Simulation summary

Compound & Symmetry & System & Method & Remark & Result \\
\hline
InGaZnO4(11-20) [R3m] deposited on PbSe(111) [Fm-3m] & - & - & r2SCAN+rVV10 & - & work of separation 0.547 J/m²; shortest distance across 2.31 Å; interface dipole 0.647 eV \\
Ca0.5Pb0.5Zr0.5Ge0.5O3/LaAl0.5Sc0.5O3 on Ca0.5Pb0.5Zr0.5Ge0.5O3(001) & - & - & a dielectric-dependent hybrid + spin-orbit coupling & - & hole barrier from the first layer into the second 1.07 eV; computed first layer's gap 4.44 eV; computed second layer's gap 6.38 eV \\
Sb(0001) [R-3m] deposited on CdF2(111) [Fm-3m] & - & - & r2SCAN+rVV10 with HSE06 band edges & this method failed a lab check: a barrier's change between two metals on one substrate & electron barrier 0.642 eV; hole barrier 4.58 eV \\
Fm-3m SrF2(111) on P-421m BaS3(101) & - & - & r2SCAN+rVV10 & - & work of separation 0.361 J/m²; shortest distance across 2.62 Å; interface dipole -0.105 eV \\
CaF2(111) [Fm-3m]/Nd2O3(01-11) [P-3m1] heterostructure, coincidence cell 2 & - & - & r2SCAN+rVV10 with HSE06 band edges & 4f levels left out & valence offset (film less substrate) -3.65 eV; conduction offset (film less substrate) 0.575 eV \\
δ-TaN & Fm-3m & (100) surface & r2SCAN meta-GGA & - & surface energy 1.18 J/m² \\
CaTe(100) [Fm-3m]/BaCeO3(010) [Pnma] heterostructure & - & - & r2SCAN+rVV10 with HSE06 band edges & - & valence offset (film less substrate) 3.13 eV; conduction offset (film less substrate) 1.26 eV \\
CaSnF6(01-12) [R-3]/ZnS(110) [F-43m] heterostructure & - & - & r2SCAN+rVV10 with HSE06 band edges & - & valence offset (film less substrate) -4.79 eV; conduction offset (film less substrate) -0.221 eV \\
GaAs(110) [F-43m] deposited on SrZrO3(001) [Pnma] & - & - & r2SCAN+rVV10 & - & work of separation 1.29 J/m²; shortest distance across 1.91 Å; interface dipole 1.89 eV \\
Li2Te(111) [Fm-3m] deposited on ZnSe(111)A [F-43m], coincidence cell 2 & - & - & r2SCAN+rVV10 & - & work of separation 0.540 J/m²; shortest distance across 2.59 Å; interface dipole -1.09 eV \\
BiOI(001) [P4/nmm] deposited on NaBr(100) [Fm-3m] & - & - & r2SCAN+rVV10 & - & work of separation 0.260 J/m²; shortest distance across 3.27 Å; interface dipole 0.0350 eV \\
cubic CuBC4N4 & P-43m & - & r2SCAN meta-GGA & - & shear modulus 7 GPa; Young's modulus 21 GPa \\